Mg2Ga2O2Se3 (P-3m1, no. 164) by r2SCAN+D3(BJ) → hole eff. mass (directional harmonic avg.) 0.457 m_e, elastic tensor component C11 83.72 GPa, elastic tensor component C12 80.61 GPa, elastic tensor component C13 16.55 GPa, elastic tensor component C33 70.60 GPa
C14H16Cl2N2O6 (P-1), -2.4% biaxial strain in the (100) plane by rVV10 (remark: doubtful) → hole eff. mass (directional harmonic avg.) 4.173 m_e